Formula  Symmetry  Case  Method  Result
Zn4SSe3  Cm  -0.5% biaxial strain in the (001) plane  DFT-PBEsol  volume 21.4 Å³ per atom
As3Mg4Rb  P4/mmm  -  DFT (r2SCAN)  mean electron mass 0.38 electron masses